First-principles data

When the reaction O-H* + NiCp2 → O-Ni(C5H5)* + CpH (NiCp2 = bis(cyclopentadienyl)nickel) at a full inhibitor layer of (dimethylamino)trimethylsilane (bound by SiMe3(NMe2) + H* → SiC3H9* + C2H7N; 0.7 per nm²) on methylated amorphous SiO2 with 2.8 Si-CH3/nm² and 1.4 OH/nm² (model of SiOCH) (1.45 nm² cell, gas at 10 Pa) is calculated with transition-state theory on HSE06-D3(BJ)//r2SCAN+rVV10 (remark: not checked against measurements; one patch of a glass that a learned potential made; the slab may have a lower form; with estimated vibrations), the common logarithm of the net per-site reaction rate in s⁻¹ at 150 °C, competition from other reactions ignored is -13.7, the common logarithm of the net per-site reaction rate in s⁻¹ at 250 °C, competition from other reactions ignored is -11.2 and the common logarithm of the net per-site reaction rate in s⁻¹ at 350 °C, competition from other reactions ignored is -9.5.